Task: estimate the RPA@r²SCAN result for cubic SrF2 in Fm-3m (started as fluorite).
Answer: formation energy -4.19 eV atom⁻¹
In experiments on SrF2 (Fm-3m), the formation enthalpy is -289 kcal/mol (298 K).

Task: estimate the r2SCAN meta-GGA result for ScIn<sub>2</sub>N<sub>3</sub> in Imm2.
Answer: formation energy -0.67 eV atom⁻¹